First-principles data

transition-state theory on PBEsol with r2SCAN+rVV10's prefactor gives a lone Ru ad-atom on W(100) (remark: the same calculation in r2SCAN+rVV10 missed its lab check on barriers) a site-to-site jump frequency per path along the easiest direction at 25 °C of 5.1e-15 s⁻¹, a site-to-site jump frequency per path along the easiest direction at 100 °C of 1.2e-09 s⁻¹, a site-to-site jump frequency per path along the easiest direction at 250 °C of 0.0015 s⁻¹ and a site-to-site jump frequency per path along the easiest direction at 400 °C of 3.7 s⁻¹.
transition-state theory on r2SCAN+rVV10 predicts that the Mo monomer on Cu(111) with a quarter of the first-layer atoms replaced by Au (remark: not checked against measurements; the added element's arrangement is assumed) has a site-to-site jump frequency per path along the easiest direction at 25 °C of 1.9e+09 s⁻¹, a site-to-site jump frequency per path along the easiest direction at 100 °C of 7.6e+09 s⁻¹, a site-to-site jump frequency per path along the easiest direction at 250 °C of 3.6e+10 s⁻¹ and a site-to-site jump frequency per path along the easiest direction at 400 °C of 8.6e+10 s⁻¹.
transition-state theory on RPBE with PBEsol's prefactor gives a single Cu adatom on 1 ML pseudomorphic Co/Ru(0001) (remark: not checked against measurements; the program warned about an electronic state; the added element's arrangement is assumed; only a scale, as the barrier is under 3 kT) a site-to-site jump frequency per path along the easiest direction at 100 °C of 2e+11 s⁻¹, a site-to-site jump frequency per path along the easiest direction at 250 °C of 4e+11 s⁻¹ and a site-to-site jump frequency per path along the easiest direction at 400 °C of 5.8e+11 s⁻¹.
transition-state theory on r2SCAN+rVV10 predicts that a single Ru adatom on Mo(110) with Ti in a quarter of its top layer (remark: not checked against measurements; the added element's arrangement is assumed) has a site-to-site jump frequency per path along the easiest direction at 25 °C of 0.042 s⁻¹, a site-to-site jump frequency per path along the easiest direction at 100 °C of 24 s⁻¹, a site-to-site jump frequency per path along the easiest direction at 250 °C of 32000 s⁻¹ and a site-to-site jump frequency per path along the easiest direction at 400 °C of 1.7e+06 s⁻¹.
transition-state theory on PBEsol with r2SCAN+rVV10's prefactor gives the Cu monomer on Ta(110) with a quarter of the first-layer atoms replaced by Zn (remark: not checked against measurements; the added element's arrangement is assumed) a site-to-site jump frequency per path along the easiest direction at 25 °C of 14000 s⁻¹, a site-to-site jump frequency per path along the easiest direction at 100 °C of 660000 s⁻¹, a site-to-site jump frequency per path along the easiest direction at 250 °C of 5.3e+07 s⁻¹ and a site-to-site jump frequency per path along the easiest direction at 400 °C of 6e+08 s⁻¹.
transition-state theory on r2SCAN+rVV10 predicts that an isolated Rh adatom on Rh(111) with 0.25 ML O (remark: not checked against measurements; the slab's magnetism may be an artefact; the added element's arrangement is assumed; the prefactor is assumed, and may be tenfold off) has a site-to-site jump frequency per path along the easiest direction at 25 °C of 1.5e+06 s⁻¹, a site-to-site jump frequency per path along the easiest direction at 100 °C of 3.9e+07 s⁻¹, a site-to-site jump frequency per path along the easiest direction at 250 °C of 1.8e+09 s⁻¹ and a site-to-site jump frequency per path along the easiest direction at 400 °C of 1.6e+10 s⁻¹.